formula, symmetry, system, functional, remark, electron affinity [eV]
rhombohedral RbScS2 (rubidium scandium sulfide), R-3m, "(11-20) slab, 5.7 Å thin film", r2SCAN, -, 2.5
GaB2P3, Imm2, "(100) surface, 6.7 Å film", PBEsol, -, 4.9
GeSi8C, R3m, "(11-20) surface, 3.7 Å film", r2SCAN, -, 4.6
Sn2GeSi, Pm, "(010) surface, 6.4 Å film, hydrogen-capped", HSE06, -, 3.0
orthorhombic Cd2OS (110), Cmc21, 7.0 Å thin film, r2SCAN, "doubtful: the cells may differ in a second way, such as a distortion that only some of them made, so their differences needn't come from the stated change", 4.5
trigonal Cd3S2Te (11-20), P3m1, 4.3 Å thin film, HSE06, -, 3.3
tetragonal GeK2MgS4 (100), I-42m, 7.6 Å thin film, PBEsol, -, 3.2
monoclinic ScIrO4 (scandium iridium oxide), P21/c, "(001) slab, 7.0 Å thin film", r2SCAN+rVV10, -, 5.8